Crystal	Symmetry	Case	Functional	Remark	Result	observed
zinc-blende CdSe	-	+2.4% equibiaxial strain in (110), other strain components zero	DFT-PBEsol	-	hole conductivity effective mass (directional harmonic mean) 0.116 m0; strain-induced change in total energy 10.73 meV/atom; mean in-plane stress σ∥ (positive = tensile) 2.580 GPa	unstrained CdSe (P63mc): hole mass = 0.6 m_e (density-of-states)
Bi2Sb4Se9	P-1	-	r2SCAN+D3(BJ)	-	hole conductivity effective mass (directional harmonic mean) 0.224 m0	-
Ag2SiS3	P2_1/c	[010] axis strained uniaxially by +3%	DFT-PBEsol	-	hole conductivity effective mass (directional harmonic mean) 2.029 m0; strain-induced change in total energy 2.369 meV/atom; applied uniaxial stress (σ > 0 for tension) 1.228 GPa	-
LiLa2AgO2Te2	P-4m2	-	DFT (r2SCAN)	-	hole conductivity effective mass (directional harmonic mean) 0.465 m0	-
C3H6N6O5	P2_1/c	pressure: 1.5 GPa	TM	doubtful	hole conductivity effective mass (directional harmonic mean) 6.705 m0	-
HgN3	P2_1/c	pressure: 2 GPa	optB88-vdW	-	hole conductivity effective mass (directional harmonic mean) 0.689 m0	-
15R-ZnS	R3m	applied [1-100]–[11-20] shear of +2.25%	DFT-PBEsol	-	hole conductivity effective mass (directional harmonic mean) 0.442 m0; strain-induced change in total energy 1.023 meV/atom; σ_shear 0.752 GPa	unstrained ZnS (phase not stated): hole mass = 0.59 m_e
Ba2SrLu4O9	R32	pressure: 15 GPa	DFT-PBEsol	-	hole conductivity effective mass (directional harmonic mean) 1.010 m0	-
LiAgIn2Sn2Se8	Imm2	-	DFT (r2SCAN)	doubtful	hole conductivity effective mass (directional harmonic mean) 0.999 m0	-
C2H6Cl5SeTa	Cmc2_1	applied [001]–[100] shear of +2.25%	r2SCAN+D3(BJ)	doubtful: the cell may not be fully relaxed	hole conductivity effective mass (directional harmonic mean) 4.195 m0; strain-induced change in total energy 0.046 meV/atom; σ_shear 0.066 GPa	-
C6FI2N3O6	C2	pressure: 0.5 GPa	HISS	doubtful	hole conductivity effective mass (directional harmonic mean) 8.245 m0	-
C12H10CuN12	P-1	(001) plane strained biaxially by -1.5%	rVV10	doubtful	hole conductivity effective mass (directional harmonic mean) 5.827 m0	-